Calculated properties

According to r2SCAN+rVV10, a free-standing (112) slab of tetragonal (P42/nmc) ZrO2 with 8 cation layers (indexed on a 3.6 × 3.6 × 5.2 Å cell, with 1 × (3 O replaced by 2 N) on each face per 37 Å² cell) (remark: not checked against measurements; it may have no barrier to the lower form; only metastable) has a relative change in interlayer spacing from the bulk value for cation layers 7 and 8 (layer 1 at the face with the higher vacuum level) of -16.5 %.
At the r2SCAN+rVV10 level, a free-standing (001) film of 8 cation layers cut from polar orthorhombic (Pca21) Hf0.5Zr0.5O2 (polar axis c, Hf and Zr in alternate planes, with 2 × (O replaced by 2 F) on each face per 26 Å² cell, faces named by its polarization as cut) (remark: not checked against measurements; the film left that phase as it relaxed, and what it became depends on the search) shows a cation interlayer relaxation Δd_7,8 vs. bulk (counted from the P+ surface) of 11.5 %.